Calculated properties

* RaYPd4Ge2Si2 (P4/mmm): r2SCAN mass per unit volume 7.77 g/cm3, E_coh 4.67 eV per atom, DOS at EF 0.488 per eV per atom
* CuBe2P2N5 (Cmc2_1): r²SCAN+rVV10 mass per unit volume 4.18 g/cm3, energy above the convex hull of competing phases 105 meV per atom, E_coh 5.11 eV per atom
* Cs2ZnInBi2 (Ibam): r²SCAN+rVV10 mass per unit volume 6.29 g/cm3, energy above the convex hull of competing phases 29 meV per atom, E_coh 2.23 eV per atom, DOS at EF 0.12 per eV per atom
* PdSnTe (Pbca): r2SCAN mass per unit volume 8.14 g/cm3, energy above the convex hull of competing phases -56 meV per atom, E_coh 3.64 eV per atom, DOS at EF 0.16 per eV per atom
* 4Hb-TaSe2 (P63/mmc): r²SCAN+D4 mass per unit volume 8.37 g/cm3, energy above the convex hull of competing phases 14 meV per atom, DOS at EF 0.45 per eV per atom; vs lab value: TaSe2 (α): density = 8.6 g/cm³
* NaLi2TaO4 (C2/c): r2SCAN mass per unit volume 5.63 g/cm3, E_coh 5.58 eV per atom
* KTi12Sn2Bi4Sb8 (Pmm2): r²SCAN+rVV10 mass per unit volume 6.55 g/cm3, energy above the convex hull of competing phases 94 meV per atom, E_coh 4.08 eV per atom, DOS at EF 0.56 per eV per atom
* Pd4Sn4HTe4 (R3), no spin: r2SCAN mass per unit volume 8.13 g/cm3, E_coh 3.44 eV per atom, DOS at EF 0.243 per eV per atom
* K2Na4RaBa2O6 (P-3m1): r²SCAN+rVV10 mass per unit volume 4.62 g/cm3, E_coh 3.85 eV per atom
* BaCuB2O5 (C2): r2SCAN mass per unit volume 4.24 g/cm3, energy above the convex hull of competing phases 17 meV per atom, E_coh 6.02 eV per atom
* KYSiS4 (P2_1): r²SCAN+rVV10 mass per unit volume 2.79 g/cm3, energy above the convex hull of competing phases -40 meV per atom, E_coh 4.86 eV per atom
* Pd3Pb3Bi4 (Cmcm): r2SCAN mass per unit volume 11.10 g/cm3, energy above the convex hull of competing phases 23 meV per atom, E_coh 3.16 eV per atom, DOS at EF 0.37 per eV per atom
* MgGe4Se5 (R-3m): r²SCAN+rVV10 mass per unit volume 5.41 g/cm3, energy above the convex hull of competing phases 89 meV per atom, E_coh 3.56 eV per atom
* MgZnTe2 (I-42d): r2SCAN mass per unit volume 4.60 g/cm3, energy above the convex hull of competing phases 14 meV per atom, E_coh 2.73 eV per atom
* BaTiN2 (Cmce): r2SCAN mass per unit volume 4.97 g/cm3, energy above the convex hull of competing phases 21 meV per atom, E_coh 5.58 eV per atom
* α-trilithium nitride: r2SCAN mass per unit volume 1.33 g/cm3, energy above the convex hull of competing phases -252 meV per atom, E_coh 2.83 eV per atom; vs lab value: density = 1.2954 g/cm³ (hexagonal)
* Tl2HfO3 (Pnma): r2SCAN mass per unit volume 9.85 g/cm3, energy above the convex hull of competing phases 46 meV per atom, E_coh 5.36 eV per atom
* Pt5Cd3 (I4/mmm): r2SCAN mass per unit volume 16.47 g/cm3, energy above the convex hull of competing phases 15 meV per atom, E_coh 4.26 eV per atom, DOS at EF 0.85 per eV per atom
* CsV4O8 (Cm): r2SCAN mass per unit volume 3.73 g/cm3, energy above the convex hull of competing phases 91 meV per atom, E_coh 5.78 eV per atom
* W6B4N13 (P-6): r2SCAN mass per unit volume 8.93 g/cm3, energy above the convex hull of competing phases 242 meV per atom, E_coh 6.47 eV per atom, DOS at EF 0.22 per eV per atom
* MgNb2O4 (Pnnm): r2SCAN mass per unit volume 5.83 g/cm3, energy above the convex hull of competing phases -10 meV per atom, E_coh 6.46 eV per atom
* CsScZr3N5 (R3m): r²SCAN+rVV10 mass per unit volume 6.23 g/cm3, energy above the convex hull of competing phases 18 meV per atom, E_coh 6.44 eV per atom, DOS at EF 0.13 per eV per atom
* HgCd7Te8 (F-43m): r²SCAN+rVV10 mass per unit volume 6.01 g/cm3, energy above the convex hull of competing phases 2 meV per atom, E_coh 2.33 eV per atom
* Na2NiAl10O17 (R-3m): r2SCAN mass per unit volume 3.52 g/cm3, energy above the convex hull of competing phases 12 meV per atom, E_coh 6.06 eV per atom